Computed values

Calculations on Sc<sub>4</sub>S<sub>3</sub>O<sub>5</sub> (Cm, no. 8) with HSE06 (remark: doubtful: it includes the strain energy of another functional's geometry) yield a mixing energy relative to ScO<sub>2</sub> and ScS<sub>2</sub> in the C2/m structure of 9.467 meV per atom.